Simulation summary

Ca2MgTeSe2 (space group Immm) / r2SCAN+rVV10 / incompressibility: 52 GPa
AcZr35 (space group P-6m2) / r2SCAN meta-GGA / incompressibility: 91 GPa
tetragonal SrSi2S5 (space group #122) / r2SCAN meta-GGA / incompressibility: 36 GPa
Y6CoV5O24 (space group F222) / r2SCAN+U / incompressibility: 137 GPa
CuCrO4 (space group Cmcm) / r2SCAN+rVV10 / incompressibility: 88 GPa
WReBe3Si (space group P63mc) / r2SCAN meta-GGA / incompressibility: 249 GPa
hexagonal Cd2Sr4As2Se3 (space group #194) / r2SCAN+rVV10 / incompressibility: 50 GPa
Hf6Pd7Al16 (space group Fm-3m) / r2SCAN meta-GGA / incompressibility: 143 GPa
monoclinic Hg2Mg2Ag3Tl5Na2S14 (space group #4) / r2SCAN meta-GGA / incompressibility: 48 GPa
orthorhombic Lu2InSi2 (lutetium indium silicide) (space group #55) / r2SCAN meta-GGA / incompressibility: 82 GPa
tetragonal NbVO10As2 (space group #85) / r2SCAN+D4 / incompressibility: 55 GPa
AgZn2AlSe3S (space group Cm) / r2SCAN+rVV10 / incompressibility: 68 GPa
tetragonal Nb-Re compound Nb2Re (space group #139) / r2SCAN meta-GGA / incompressibility: 239 GPa
L12 InAg3 / r2SCAN meta-GGA / incompressibility: 92 GPa
monoclinic SrCaO4 (space group #5) / r2SCAN meta-GGA / incompressibility: 92 GPa
triclinic Sn15MoGe16Si31As (space group #1) / r2SCAN meta-GGA / incompressibility: 72 GPa